Mg2Ag3Al (Cmmm)
functional: r2SCAN
states at the Fermi level: 0.22 per eV per atom

CaLaAl3O7 (Cmm2, no. 35)
functional: r2SCAN shifted to the HSE06 gap
refractive index at long wavelengths: 1.73
electronic permittivity: 3.00
refractive index at 589 nm: 1.75
birefringence at long wavelengths: 0.028
birefringence at 589 nm: 0.029
Abbe number: 52